Simulation summary

1. amorphous Ta2O5 with 4.7 OH per nm²: r²SCAN ΔSCF on r²SCAN+rVV10 geometries (remark: its lab check passed, but had no case like this; one small patch, and a learned potential made the glass; the surface is metastable, as it has a lower form) bulk-like O 1s binding energy at about 6 Å depth (vacuum-level reference, calibrated using one measured line) 535.23 eV
2. the aqueous reaction H2O2 + Ge(OH)4 → H2O + Ge(OH)3(OOH), undissociated molecules at 1 mol/L in pure water, no explicit solvent: DLPNO-CCSD(T)/CBS//B3LYP-D4 plus ωB97M-V/SMD solvation (remark: checked against only a few measurements) ΔG at 25 °C 19.6 kJ/mol